Calculated properties

When TiAl₂BaO₆ (No. 155) is calculated with rSCAN, the calculated bandgap energy is 1.82 eV.
We ran PBE on CrTiTaC (No. 164) (using the TaVCrC cell parameters) and found that its calculated bandgap energy is 0.00 eV.